{"compound": "Ta2Nb3N5", "space_group": "P-6m2", "system": "+0.8% biaxial strain in the (0001) plane", "method": "PET-OMat-S (machine-learned potential)", "volume per atom [Å³/atom]": 11.2}
{"compound": "ScCu2InO4", "space_group": "C2/m, #12", "method": "LDA", "lowest Γ-point phonon frequency excluding acoustic modes (imaginary reported as negative) [cm⁻¹]": 61.36}
{"compound": "CdZnO2", "space_group": "Pmc2_1, #26", "system": "under biaxial strain of +2.25% in the (010) plane", "method": "PBEsol", "computed band gap Eg [eV]": 0.00}
{"compound": "TiZrO4", "space_group": "Cmmm", "system": "on the lattice of HfZrO4", "method": "PBEsol", "lowest Γ-point phonon frequency excluding acoustic modes (imaginary reported as negative) [cm⁻¹]": -290.0}
{"compound": "Ca3NiReSe7", "space_group": "I4mm, #107", "system": "at p = 1.5 GPa", "method": "PBEsol", "unit-cell edge length a [Å]": 4.090, "cell length c [Å]": 31.61, "calculated density [g/cm³]": 5.764, "mean nearest-neighbor separation [Å]": 2.559, "minimum first-shell coordination distance d_min of Re [Å]": 2.434, "d_max from Re to its first coordination shell [Å]": 2.446}
{"compound": "BiSbSe3", "space_group": "R3m, #160", "method": "PBE+D4", "lowest Γ-point phonon frequency excluding acoustic modes (imaginary reported as negative) [cm⁻¹]": 51.40}
{"compound": "WNb3S8", "space_group": "P-6m2, #187", "system": "(0001) biaxial strain, ε∥ = +2%, ε⊥ = 0", "method": "PBE+D3(BJ)", "strain energy per atom [meV per atom]": 10.70, "mean biaxial stress (tension positive) [GPa]": 4.798}
{"compound": "diamond (C)", "measured": "band gap = 5.45 eV (diamond, undoped)", "method": "r2SCAN+rVV10", "computed band gap Eg [eV]": 4.31}